DFT results

RS-DDH run on orthorhombic C2H6Cl5TaTe (Cmc2_1), at p = 1 GPa finished: computed direct gap Eg,dir = 3.533 eV
N12-SX run on AgHg2GaS4 (I-42m) finished: computed direct gap Eg,dir = 1.156 eV
HSE06 run on trigonal Ga4AlBAs6 (P3m1) finished: computed direct gap Eg,dir = 0.713 eV
HSE06 run on Cu2ZnSiS2Se2 (Fmm2), at 8 GPa finished: computed direct gap Eg,dir = 2.367 eV
LDA run on cubic PbSrAsSbO6 (F-43m) finished: computed direct gap Eg,dir = 1.732 eV
PBEsol run on hexagonal cesium scandium sulfide (CsScS2) (P6_3/mmc), at p = 2 GPa finished: computed direct gap Eg,dir = 2.450 eV
evGW0@r²SCAN run on rhombohedral lithium azide (LiN3) (R-3m), shear strain of +3.38% between the [0001] and [1-100] directions finished: computed direct gap Eg,dir = 8.039 eV
r²SCAN+rVV10 run on tetragonal ruthenium bismuth bromide (RuBi4Br2) (I4/m), ε_biax = +3% in the (110) plane (remark: doubtful: the cells may differ in a second way, such as a distortion that only some of them made, so their differences needn't come from the stated change) finished: computed direct gap Eg,dir = 0.987 eV
PBEsol run on monoclinic Cd5SSeTe3 (Cm), biaxially strained by +4.5% in the (001) plane, cell otherwise fixed finished: computed direct gap Eg,dir = 0.230 eV
DD-r²SCANH run on rhombohedral cadmium aluminate (CdAl2O4) (R3m) finished: computed direct gap Eg,dir = 5.284 eV
HSE06 run on Sn2HfF8 (C2/m), +1.5% biaxial strain in the (001) plane, other dimensions held finished: computed direct gap Eg,dir = 5.268 eV
HSE06 run on trigonal Zn6S4SeTe (P3m1) finished: computed direct gap Eg,dir = 1.240 eV
MGGAC run on cubic barium magnesium uranium oxide (Ba2MgUO6) (Fm-3m), ε_biax = +3% in the (111) plane finished: computed direct gap Eg,dir = 2.018 eV
HSE06+D3 run on triclinic C7H5NO5 (P-1), biaxially strained by +1.6% in the (100) plane, cell otherwise fixed finished: computed direct gap Eg,dir = 3.712 eV, directionally averaged hole effective mass (harmonic mean) = 3.467 m_e, strain-induced change in total energy = 0.019 meV per atom, mean in-plane stress σ∥ (positive = tensile) = 0.546 GPa
DD-r²SCANH run on YAgSSe (P21), at 6 GPa finished: computed direct gap Eg,dir = 1.935 eV
PBEsol run on AuBGeS4 (I-4) finished: computed direct gap Eg,dir = 1.502 eV